First-principles data

| crystal | space group | theory | E_f [eV atom⁻¹] | expt. |
|---|---|---|---|---|
| ordered Mg0.5Cd0.5Te | Pmc21 | r²SCAN+rVV10 | -0.77 | - |
| rutile vanadium(IV) oxide | P42/mnm | r²SCAN+U | -2.46 | formation enthalpy -713 kJ/mol (tetragonal) |
| BiAgK | P-6m2 | DFT (r2SCAN) | -0.21 | - |
| MnCr2S4 | C2/m | DFT (r2SCAN) | -1.08 | - |
| NaI | Fm-3m | DFT-PBE | -1.28 | formation enthalpy -287.9 kJ/mol (rock salt (B1), 298 K) |
| CoSrH3 | Pm-3m | DFT (r2SCAN) | -0.46 | - |
| Sc3BeB4C | P-6 | r²SCAN+rVV10 | -0.69 | - |
| GaPtTi | P63/mmc | DFT (r2SCAN) | -0.90 | - |